{"formula": "tetragonal Sr8Mg", "sg": "I4/mmm", "xc": "r²SCAN", "plasma energy [eV]": 2.47, "vF,rms [×10⁵ m/s]": 3.35, "λ × ρ0 [×10⁻¹⁶ Ω m²]": 29.3, "minimum unscreened plasma frequency [eV]": 2.26, "ħω_p (max) [eV]": 2.84, "product of resistivity and electron mean free path along the most favourable axis [×10⁻¹⁶ Ω m²]": 23.2}
{"formula": "Ba2ZnF6", "sg": "Cmce", "xc": "r²SCAN", "per-atom electron population of the occupied Ba(5p) states": 5.9, "occupied Ba 5p band centre relative to the VBM [eV]": -9.33, "per-atom electron population of the occupied Zn(3d) states": 10, "occupied Zn 3d band centre relative to the VBM [eV]": -3.16, "per-atom electron population of the occupied F(2p) states": 5.8, "occupied F 2p band centre relative to the VBM [eV]": -2.12}